amorphous HfO2 surface bearing 6.7 OH groups per nm², HfCl4 adsorbed on a full inhibitor layer of methanethiol (bound by MeSH + OH* → CH3S* + H2O; 3.3 per nm²), less one molecule per cell,, 1.19 nm² cell, gas at 10 Pa; transition-state theory on HSE06-D3(BJ)//r²SCAN+rVV10 (remark: not checked against measurements; one patch of a glass that a learned potential made; with estimated vibrations); log10 of the equilibrium fractional coverage by the intact molecule, ignoring reactions (250 °C): 0.0
bare TiN(100), tricarbonyl(trimethylenemethane)ruthenium adsorbed on a full inhibitor layer of pinacolborane (bound by HBpin → HBpin*; 2.2 per nm²), 1.78 nm² cell, gas at 10 Pa; transition-state theory on rev-vdW-DF2//r²SCAN+rVV10 (remark: not checked against measurements; with estimated vibrations); log10 of the equilibrium fractional coverage by the intact molecule, ignoring reactions (250 °C): -11.3
dried amorphous SiO2 surface exposing strained Si sites (free OH density 1.4 nm⁻²), tricarbonyl(trimethylenemethane)ruthenium adsorbed on a full inhibitor layer of (dimethylamino)trimethylsilane (bound by SiMe3(NMe2) → SiC3H9* + C2H6N*; 0.7 per nm²), 1.45 nm² cell, gas at 10 Pa; transition-state theory on optB88-vdW//r²SCAN+rVV10 (remark: not checked against measurements; one patch of a glass that a learned potential made; the slab has a lower form; with estimated vibrations); log10 of the equilibrium fractional coverage by the intact molecule, ignoring reactions (250 °C): -5.4
bare W(110), dimethylbis(methylcyclopentadienyl)hafnium adsorbed on a full inhibitor layer of bis(dimethylamino)dimethylsilane (bound by SiMe2(NMe2)2 → SiC4H12N* + C2H6N*; 1.3 per nm²), less one molecule per cell,, 1.48 nm² cell, gas at 10 Pa; transition-state theory on rev-vdW-DF2//r²SCAN+rVV10 (remark: not checked against measurements; the inhibitors move aside, over an unknown barrier; with estimated vibrations); log10 of the equilibrium fractional coverage by the intact molecule, ignoring reactions (250 °C): 0.0
clean (0001) facet of Ru, HfCl4 adsorbed on a full inhibitor layer of p-toluidine (bound by toluidine → C7H8N* + ½ H2; 1.9 per nm²), less one molecule per cell,, 1.57 nm² cell, gas at 10 Pa; transition-state theory on r²SCAN+rVV10 (remark: not checked against measurements; with estimated vibrations); log10 of the equilibrium fractional coverage by the intact molecule, ignoring reactions (250 °C): 0.0